| Formula | Space group | Theory | Distance to the next valence band [eV] |
|---|---|---|---|
| AgF6Na2Y | P2_1/c | r2SCAN | 0.00 |
| BiCl6KTl2 | R3 | r2SCAN+rVV10 | 0.17 |
| Pb5Zr3Ti2O15 | Cmm2 | r2SCAN | 0.00 |
| K2O12TiW3 | R-3m | r2SCAN | 0.00 |
| vacancy-ordered double perovskite rubidium hexabromostannate | - | r2SCAN+rVV10 | 0.00 |
| C12H10N2S6 | P-1 | r2SCAN+rVV10 | 0.37 |
| AgBaScSeTe2 | Cmcm | r2SCAN+rVV10 | 0.10 |
| Li4BeO3 | Cc | r2SCAN | 0.00 |
| C6H7BrO4 | P2_1 | r2SCAN+rVV10 | 0.00 |
| F4KRh | P2_1/c | r2SCAN | 0.00 |
| C9H13NO6S | P2_1 | r2SCAN+rVV10 | 0.00 |
| β-cadmium(II) hydroxide | - | r2SCAN+rVV10 | 0.00 |
| Ag2F6Sn | P2_1/c | r2SCAN | 0.00 |
| BaAg2Te2 | P-1 | r2SCAN+rVV10 | 0.08 |
| Ga2RaTe4 | I422 | r2SCAN+rVV10 | 0.00 |
| B2O6PbZn2 | Pccn | r2SCAN | 0.00 |
| Ag2Br6Cs2Pd | C2/m | r2SCAN+rVV10 | 0.17 |
| C9H12N4O3 | P-1 | r2SCAN+rVV10 | 0.21 |
| C14H22O8P2S2 | P-1 | r2SCAN+rVV10 | 0.20 |
| Cs4Ag6S5 | P31m | r2SCAN+rVV10 | 0.00 |
| La2O2(SO4) | I-42m | r2SCAN | 0.05 |
| AsCa2ClO4 | Pbcm | r2SCAN | 0.00 |
| As2Cu3KLi2 | R-3m | r2SCAN | 0.00 |
| C12H6N2O4Pb | Pmn2_1 | r2SCAN+rVV10 | 0.10 |